ZnGeN2 in R3m, +0.8% (0001) biaxial strain; LDA; E(ε) − E(0): 1.612 meV per atom; average in-plane normal stress (+ tensile, − compressive): 3.026 GPa